Simulation summary

LiCu₄Cd₆Ga₅S₁₆ (P2, No. 3) by r²SCAN -> calculated density 4.39 g cm⁻³, E_hull (compound itself excluded from the hull) 59 meV atom⁻¹, E_coh per atom 3.40 eV/atom
Ag₂MgSn₂Cl₈ (C2, No. 5) by r²SCAN+rVV10 -> calculated density 4.07 g cm⁻³, E_hull (compound itself excluded from the hull) 21 meV atom⁻¹, E_coh per atom 3.23 eV/atom
Hf2Zr3Ru4Pt2 (I4/mmm) by r²SCAN -> calculated density 12.45 g cm⁻³, E_hull (compound itself excluded from the hull) 43 meV atom⁻¹, E_coh per atom 6.88 eV/atom, N(EF) 0.30 per eV per atom
Mg2Au3TaO6 (C2/m) by r²SCAN -> calculated density 9.85 g cm⁻³, E_coh per atom 5.15 eV/atom
Ti2Al2N (P-3m1) by r²SCAN -> calculated density 3.97 g cm⁻³, E_hull (compound itself excluded from the hull) 123 meV atom⁻¹, E_coh per atom 5.23 eV/atom, N(EF) 0.66 per eV per atom
Na₂SnSe₂ (P2/c, No. 13) by r²SCAN -> calculated density 3.88 g cm⁻³, E_hull (compound itself excluded from the hull) 109 meV atom⁻¹, E_coh per atom 2.97 eV/atom
RbV₄O₁₀ (Cmcm, No. 63) by r²SCAN -> calculated density 3.63 g cm⁻³, E_hull (compound itself excluded from the hull) 1 meV atom⁻¹, E_coh per atom 5.74 eV/atom, N(EF) 0.15 per eV per atom
Hf₃Ta₃Sn₂C₄ (P-3m1, No. 164) by r²SCAN -> calculated density 12.78 g cm⁻³, E_hull (compound itself excluded from the hull) 61 meV atom⁻¹, E_coh per atom 7.38 eV/atom, N(EF) 0.43 per eV per atom